Calculated properties

With DFT-r2SCAN, we obtain for omega-Zr (P6/mmm) an average linear thermal expansion coefficient at 300 K of 6.8 ppm/K, a linear thermal expansivity α averaged over the range 300–1000 K of 7.1 ppm/K, a direction-averaged linear thermal expansivity at 300 K from a full quasi-harmonic calculation of 7.0 ppm/K, an electronic contribution to the thermal expansion coefficient of 0.1 ppm/K, a Gruneisen constant at 300 K of 1.11 and a thermal pressure slope α<sub>V</sub>·K<sub>T</sub> at 300 K of 2.0 MPa/K. In experiments on Zr (P63/mmc), the linear thermal expansion coefficient is 5.9 10⁻⁶/K (273 to 373 K). In experiments on Zr (hcp, P63/mmc), the Grüneisen parameter is 0.9 (293 K). With r²SCAN+rVV10, we obtain for BaP<sub>3</sub> (C2/m) (at T = 300 K) a lattice contribution to the thermal conductivity parallel to a of 2.8 W/m·K, a lattice thermal conductivity κ<sub>l</sub> in the b direction of 2.5 W/m·K and a lattice thermal conductivity along the c axis of 3.3 W/m·K. Calculations on electrons in CaMo2O7 (P21) with HSE06 + SOC (remark: The electrons are so heavy that they may hop rather than move in bands, which the calculation assumes) yield an absolute Seebeck coefficient S(T = 300 K) at doping level N = 1e+18 cm⁻³ of -735 μV/K, an absolute Seebeck coefficient S(T = 300 K) at doping level N = 1e+19 cm⁻³ of -537 μV/K, an absolute Seebeck coefficient S(T = 300 K) at doping level N = 1e+20 cm⁻³ of -339 μV/K and an absolute Seebeck coefficient S(T = 300 K) at doping level N = 1e+21 cm⁻³ of -148 μV/K. With DFT-r2SCAN, we obtain for SrSi2B2O8 (Pnma) (at 300 K) a 100 × F<sub>cubic</sub>/F<sub>harmonic</sub> at classical thermal displacements of 12, a percentage contribution of four-phonon processes to the scattering of heat-carrying phonons of 10 and a coherence contribution to lattice thermal conductivity in percent of 11. With r²SCAN+U, we obtain for Be<sub>3</sub>Mn<sub>4</sub>Si<sub>3</sub>O<sub>12</sub>S (P-43n) (at T = 300 K) a lattice thermal conductivity of 13 W/m·K, a lattice thermal conductivity κ<sub>pure</sub> of isotopically pure material of 13 W/m·K, a phonon thermal conductivity κ<sub>ph</sub> in grains of size 100 nm of 5.4 W/m·K, a thermal diffusivity of the lattice of 6.0 mm²/s, an isochoric heat capacity per unit volume of 2.18 MJ/(m³ K) and an anharmonic phonon linewidth as a percentage of phonon frequency (weighted by heat capacity) of 1.1. With HSE06 + SOC, we obtain for Sn<sub>3</sub>TeS<sub>8</sub> (R-3m) a S (undoped, τ ∝ 1/DOS, 600 K) of -754 μV/K and a S (undoped, τ ∝ 1/DOS, 900 K) of -500 μV/K. With DFT-r2SCAN, we obtain for Li<sub>2</sub>NbO<sub>3</sub> (C2/m) a static dielectric constant ε<sub>0</sub> of 21.4. Calculations on CuMgCr<sub>4</sub>Se<sub>8</sub> (F-43m) with DFT-r2SCAN yield a volume per atom of 21.0 Å^3/atom.